Q: What does r2SCAN give for Er2Fe17C3 (erbium iron carbide) in R-3m, No. 166?
A: The ρλ product along the least favorable axis is 25.5 ×10⁻¹⁶ Ω m² and the transport spin polarisation is 53 %.